Calculated properties

Task: estimate the MACE-MPA-0 (machine-learned potential) result for Cs₂TaI₆ (P3̄m1).
Answer: enthalpy of formation -1.11 eV/atom

Task: estimate the r²SCAN result for KNaMnH6 (P42/mmc).
Answer: calculated band-gap energy 3.12 eV

Q: What does MACE-MPA-0+D3(BJ) (machine-learned potential) give for Mg₄MnCd₃S₄Te₄ (Cm) (+1.5% axial strain in the [010] direction)?
A: The energy relative to the unstrained structure is 0.827 meV/atom and the uniaxial stress (+ tensile, − compressive) is 0.625 GPa.

Task: estimate the HSE result for double perovskite LiLa₂TaO₆ (applied [100]–[010] shear of +2.4%).
Answer: calculated band-gap energy 5.64 eV

Q: What does HSE give for Pb₂GeO₄ (I4/mmm)?
A: The energy at which optical absorption first reaches 10 per micrometre is 3.545 eV, the reflectivity R(λ = 589 nm) is 18.77 %, the index of refraction at 589 nm is 2.529, the imaginary refractive index (589 nm) is 0.000, the index of refraction at 193 nm is 2.738 and the imaginary refractive index (193 nm) is 1.169.

Task: estimate the PBEsol+DMFT result for MnCo₂Ga₃ (P4/mmm) (at 8 GPa).
Answer: long-time d-shell moment in the paramagnet (maximum over sites) 2.130 Bohr magnetons and largest unscreened (instantaneous) d-shell local moment 2.694 Bohr magnetons

Task: estimate the PET-OMAD-S (machine-learned potential) result for Cu₃AgCd₂Si₂S₈ (C2) (remark: without LO-TO splitting).
Answer: top zone-centre optical mode 516 cm^-1

Q: What does M06-HF give for B₆PAs₃Sb₂ (P3m1)?
A: The calculated band-gap energy is 4.95 eV.